Simulation summary

formula  case  theory  remark  EB(Hf 4f7/2) − EB(substrate Hf 4f7/2) [eV]
(-111)-oriented monoclinic HfO2 after surface hydroxylation (2.3 × 10¹⁴ terminal and 2.3 × 10¹⁴ bridging OH groups/cm²)  surface Hf atom (bonded to 6 O, and to F of the adsorbate; 1.5 Å below the adsorbate-free surface's top heavy atom; one of 2 alike) beside reacted F2 (split into 2 × F (on Hf)), coverage 0.76 per nm²  PBEsol ΔSCF on r2SCAN+rVV10 geometries  its lab check passed, but had no case like this; other products may be lower; less sure for a transition metal in a compound  0.10